* As7PS12 [Pm]: rev-vdW-DF2 atomic volume 21.2 Å3/atom